Computed values

Formula & Symmetry & System & Theory & Remark & Result \\
\hline
gaseous Ru(EtCp)(OH) & - & - & ωB97X-D3(BJ) & - & dipole moment 1.95 D \\
AlN & P63mc & ordered alloy with Ge on 1 of 8 Al sites, wurtzite structure, neutral Al7GeN8 cell of symmetry P3m1, in tension along [0001], other stresses relaxed & PBEsol & - & true tensile stress at 1% strain 2.52 GPa; true tensile stress at 2.5% strain 6.47 GPa; true tensile stress at 5% strain 13.1 GPa; true tensile stress at 7.5% strain 19.5 GPa; true tensile stress at 10% strain 24.9 GPa; true tensile stress at 12.5% strain 29.2 GPa \\
O diffusion along the Σ11 (113)[1-10] symmetric tilt grain boundary in fcc Cu & - & - & RPBE & the same calculation in r2SCAN missed its lab check & ΔE_sub of O relative to the most stable O state there 0.40 eV; relative stability of the O interstitial (energy above the lowest-energy O state there) 0.00 eV \\
gas-phase reaction Ru(dmpd)2 → Ru(CH3C(CH2)CHC(CH2)CH2) + Hdmpd & - & Hdmpd: 2,4-dimethyl-1,3-pentadiene, dmpd: 2,4-dimethylpentadienyl & r2SCAN+rVV10//PBE0-D3(BJ) & the same calculation in ωB97M-V missed its lab check on main-group barriers; the saddle lies below the separated products & enthalpy of activation at 298 K for a single step 238.8 kJ mol⁻¹ \\
gas-phase ion-pair formation e⁻ + ZnMe(StBu) → ZnMe⁺ + StBu⁻ + e⁻ & - & - & r2SCAN-D4//ωB97X-D3(BJ) & not checked against measurements & minimum energy thermochemically required for the reaction at 0 K 8.90 eV \\
beryllium-doped Hf₀.₅Zr₀.₅O₂ in the polar Pca2_1 phase, Be on 3.12% of cation sites with compensating V_O on 1.56% of O sites & - & zero pressure, single Zr₁₆Hf₁₅BeO₆₃ SQS realization, lowest switching path found with all atoms free to move independently, 32 f.u. & r2SCAN & not checked against measurements & transition-state energy for polarization switching, relative to the initial polar state 30.0 meV per formula unit \\
gas-phase dissociative electron attachment e⁻ + ZnEt(iBu) → Zn(iBu) + C2H5⁻ & - & - & r2SCAN-D4//ωB97X-D3(BJ) & not checked against measurements & minimum energy thermochemically required for the reaction at 0 K 3.03 eV \\
entrance-channel complex of the gas-phase AlH(CH₃)₂ + Al(C₂H₅)₃ → Al(C₂H₅)(CH₃)₂ + AlH(C₂H₅)₂ exchange reaction & - & singlet spin state & PW6B95-D3(BJ)//ωB97X-D3(BJ) & not checked against measurements & H_rel (298 K, separated reactants as zero) -96.4 kJ mol⁻¹ \\
near-interface Si dangling bond backed by three N, Si₃N₄ on the polar faces of GaN & - & 5.1 Å into the amorphous Si3N4 from interface 2, the N face, (000-1), of GaN against Si3N4, total charge 0, reaction: among the atoms of Si-H + NH3, a step that breaks Si-H, Si-H and N-H and forms Si-H, Si-H and H-N & r2SCAN & one path at one site in one model; a more direct path may be much lower; only H's modes are counted, with one too many at the saddle; not checked against measurements & ZPE correction to the forward barrier (H) -0.088 eV; zero-point energy of the transition state minus that of the reactant state, with deuterium -0.062 eV; zero-point energy correction to the reverse barrier for hydrogen -0.088 eV; change in reverse barrier height due to zero-point energy, D case -0.062 eV; zero-point energy correction to the reaction energy, with hydrogen 0.000 eV; ZPE correction to the reaction energy (D) 0.000 eV \\
gaseous NiF3 & - & name: nickel trifluoride & ωB97M-V//ωB97X-D3(BJ) & a ground state's spin is unsure; not a one-electron transition, so may not be a spectrum's first strong band & E(cation//cation) − E(cation//neutral) -0.03 eV \\
gaseous Ge(dmamp)2 & - & dmamp: 1-dimethylamino-2-methyl-2-propoxo & PBE0-D3(BJ) & - & minimum Ge-O distance from the central atom to a ligand 1.848 Å; maximum Ge-O distance between the central atom and its ligands 1.872 Å; minimum Ge-N distance from the central atom to a ligand 2.320 Å; maximum Ge-N distance between the central atom and its ligands 2.536 Å; intrinsic atomic orbital charge on the central Ge 0.65 e; Bader partial charge on the Ge centre 1.25 e \\
gaseous SiH2FCl & - & name: chlorofluorosilane & B2GP-PLYP-D3(BJ)//ωB97X-D3(BJ) & - & ionization energy without geometry relaxation 12.03 eV; adiabatic IP 11.56 eV \\
the asymmetric 50.1° grain boundary (2 -3 0)/(-2 8 -7) (Σ39) in CsCl-type IrAl & - & - & r2SCAN & not checked against measurements & specific grain boundary energy 1.63 J m-2 \\
indium gallium oxide (amorphous, 1 In per 5 Ga) & - & O atom (bonded to 3 Ga at 1.85 to 1.87 Å), no defects, quench #2 & HSE06 on r2SCAN geometries & such values missed their lab check; a learned potential made the glass & ¹⁷O quadrupole coupling constant (C_Q) 5.13 MHz \\
neutral Mg atom interacting with a neutral As atom in vacuum & - & lowest electronic state found, classical scattering, repulsive part of the potential, vs. center-of-mass energy & scalar-relativistic CCSD(T) & not checked against measurements; less sure, as one determinant describes the pair poorly & momentum-transfer cross section at 100 eV 3.08 Å²; momentum-transfer cross section at 300 eV 1.78 Å²; momentum-transfer cross section at 1000 eV 0.885 Å²; momentum-transfer cross section at 3000 eV 0.404 Å² \\
SiOCH, modeled as methylated amorphous SiO₂ with 2.8 Si-CH₃ and 1.4 OH per nm² & - & RuO4 adsorbed on a full inhibitor layer of butylphosphonic acid (bound by BuPO3H2 + OH* → PC4H10O3* + H2O; 0.7 per nm²), surface cell area 1.45 nm², p = 10 Pa & transition-state theory on rev-vdW-DF2//r2SCAN+rVV10 & not checked against measurements; one patch of a glass that a learned potential made; the slab may have a lower form; with estimated vibrations & log10 of the equilibrium site occupancy (fraction of sites) by the intact molecule at 250 °C, neglecting reactions -9.2 \\
wurtzite-type AlN containing Hf at 6.25% of cation sites and charge-balancing cation vacancies at 2.08% of cation sites & - & (0001)-oriented film at +2% biaxial strain, single Al₄₄Hf₃N₄₈ special quasirandom structure, monodomain & PBEsol & the same calculation in r2SCAN+rVV10 missed its lab check & substrate-clamped piezoelectric constant d33,f in the out-of-plane direction 10.05 pm/V \\
beta-Si3N4 & P63/m & C on N's site next to interstitial H, charge -1, spin 1/2, on the N site with 3 Si at a mean 1.74 Å, about Cs symmetry, nucleus: Si with 4 N at 1.71 to 1.73 Å, 3.11 Å from the atom with the most spin, mean of 2 alike & PBEsol on HSE06 geometries & this charge is never the stable one; the isotropic part lacks core polarization & ²⁹Si a_iso -103 MHz; axial spin-dipolar term b of the ²⁹Si A-tensor (A∥ = a_iso + 2b) -3.85 MHz \\
antipolar orthorhombic Pbca HfO₂ with a calcium cation fraction of 3.12% and a compensating oxygen-vacancy concentration of 1.56% of O sites & - & lattice-matched to the polar phase's (111) plane under +3% biaxial strain, own minimum-energy orientation, cation disorder from a single Hf₃₁CaO₆₃ SQS & HSE06 on r2SCAN+rVV10 geometries & not checked against measurements & total energy relative to the ferroelectric orthorhombic (Pca2_1) film 1.8 meV per formula unit \\
gas-phase reaction W(O)HCl3 → WOCl2 + HCl & - & - & CCSD(T)//PBE0-D3(BJ) & not checked against measurements; the products need a change of spin & ΔH‡ (298 K), one step 173.1 kJ mol⁻¹ \\
wurtzite Al0.67Sc0.33N with Zn on 2.08% of the cation sites and O on 2.08% of the anion sites & - & stress-free, one quasi-random Al31Sc16ZnN47O cell, single domain & HSE06 & not checked against measurements & 33 component of the piezoelectric stress tensor e 2.80 C/m²; 31 component of the piezoelectric stress tensor e -0.76 C/m²; 15 component of the piezoelectric stress tensor e -0.25 C/m²; e31,eff of a substrate-clamped thin film -2.68 C/m² \\
reaction 5 RhF6(g) + 13 SiH3CH3(g) → Rh5Si3(s) + 10 SiF3CH3(g) + 39/2 H2(g) + 3 CH3(g) & - & - & optB88-vdW//rev-vdW-DF2 & this method missed its lab check, putting depositions too far uphill & electronic energy of reaction -76.69 eV; thermodynamic driving force as ΔG of reaction at 200 °C, each gas at 1 bar -85.23 eV; thermodynamic driving force as ΔG of reaction at 300 °C, each gas at 1 bar -86.84 eV; thermodynamic driving force as ΔG of reaction at 400 °C, each gas at 1 bar -88.47 eV \\
interstitial H in amorphous In-Ga-Zn oxide (In:Ga:Zn = 4:1:1) & - & charge -1, as a hydroxyl whose O is bonded to In at 2.13 Å, In at 2.37 Å, In at 2.45 Å, with the next O 1.79 Å from H & r2SCAN & a learned potential made the glass; this method's wavenumbers just missed their lab check & ω(O-H), harmonic stretch 3418 cm⁻¹; d_O-H 0.980 Å; Bader atomic charge of H 0.57 e \\
trivalent germanium center back-bonded to three silicon atoms near the SiO₂/Si₀.₇₅Ge₀.₂₅(001) interface (relaxed Si₀.₇₅Ge₀.₂₅) & - & 0.5 Å into the Si0.75Ge0.25 from interface 2, total charge 0, reaction: Ge• + H2 → Ge-H + H & RPBE & one path at one site in one model; a doubtful saddle; no saddle lies above both ends; the same calculation in HSE06 missed its lab check & ΔETS vs. DB⁰ + H₂(g) 1.74 eV \\